Computed values

Hf2 Sc3 Zr3 (Immm) by r²SCAN → L* 78, a* value 5, b* 6, metric chroma C*$_{ab}$ 8
ScNi2Si (P63/mmc) by r²SCAN → L* 70, a* value 1, b* -3, metric chroma C*$_{ab}$ 3
Ga1 In3 Ir1 Sr1 (Pmma) by r²SCAN → L* 80, a* value -3, b* -2, metric chroma C*$_{ab}$ 3
Nb1 Ta2 Zr1 (P4/mmm) by r²SCAN → L* 77, a* value 8, b* 3, metric chroma C*$_{ab}$ 9
NiPd3Se8 (C2/m) by r²SCAN+rVV10 → L* 86, a* value -2, b* 2, metric chroma C*$_{ab}$ 2
Bi1 Ca6 O8 (Fm$\bar{3}$m) by r²SCAN → L* 40, a* value 0.00, b* -7, metric chroma C*$_{ab}$ 7
AcAg4Cd2 (I4/mmm) by r²SCAN → L* 82, a* value 5, b* 4, metric chroma C*$_{ab}$ 7
gamma-MoC (P-6m2) by r²SCAN → L* 76, a* value 1, b* -5, metric chroma C*$_{ab}$ 5
Ca1 Rh6 Y5 (Immm) by r²SCAN → L* 73, a* value 5, b* 15, metric chroma C*$_{ab}$ 16
L12 LaTl$_{3}$ (Pm$\bar{3}$m) by r²SCAN → L* 89, a* value -2, b* 13, metric chroma C*$_{ab}$ 13
CrSi2-type tantalum digermanide by r²SCAN → L* 80, a* value -2, b* 1, metric chroma C*$_{ab}$ 2
Al4 Co3 (R$\bar{3}$m) by r²SCAN → L* 75, a* value 3, b* 9, metric chroma C*$_{ab}$ 10
As2 La3 S1 (Immm) by r²SCAN+rVV10 → L* 61, a* value -1, b* 1, metric chroma C*$_{ab}$ 2
Ag1 Fe4 Zr5 (P4/mmm) by r²SCAN → L* 78, a* value 0.00, b* 1, metric chroma C*$_{ab}$ 1
Ge1 Sn1 Te3 (P$\bar{3}$1m) by r²SCAN+rVV10 → L* 68, a* value 3, b* -4, metric chroma C*$_{ab}$ 5
Bi1 Ge2 Te3 Y6 (C2/m) by r²SCAN+rVV10 → L* 66, a* value 2, b* 1, metric chroma C*$_{ab}$ 2
Cu8 Zn1 (I4/mmm) by r²SCAN → L* 86, a* value 4, b* 9, metric chroma C*$_{ab}$ 10
Ni2 Ti3 Zn3 (P$\bar{6}$2m) by r²SCAN → L* 80, a* value 0.00, b* 5, metric chroma C*$_{ab}$ 5
B2 Ca3 Pt7 (R$\bar{3}$m) by r²SCAN → L* 81, a* value 1, b* 8, metric chroma C*$_{ab}$ 8
Pd2 Sb1 Sn1 (P$\bar{6}$m2) by r²SCAN → L* 85, a* value -3, b* 9, metric chroma C*$_{ab}$ 10
Ir12 P7 Y2 (P$\bar{3}$) by r²SCAN → L* 73, a* value -1, b* -2, metric chroma C*$_{ab}$ 3
filled skutterudite NdOs$_{4}$As$_{12}$ by r²SCAN → L* 72, a* value 2, b* -3, metric chroma C*$_{ab}$ 3
Co1 La8 Ni2 Ru1 (P2/m) by r²SCAN → L* 78, a* value 0.00, b* 0.00, metric chroma C*$_{ab}$ 0.00
IrIn4S2 (C2/m) by r²SCAN+rVV10 → L* 65, a* value 1, b* -2, metric chroma C*$_{ab}$ 2